With ωB97X-D3(BJ), we obtain for gaseous ReS⁻ (quintet, anion of: rhenium monosulfide) a Re–S distance of 2.144 Å. Calculations on gaseous ReS⁺ (quintet, cation of: rhenium monosulfide) with ωB97X-D3(BJ) yield a Re–S distance of 2.067 Å.